Calculated properties

Task: estimate the r2SCAN+rVV10 result for 4H SiC(10-10) covered by Ca2Si(100) [Pnma].
Answer: work of separation 2.16 J/m², shortest distance across 2.06 Å and interface dipole -2.56 eV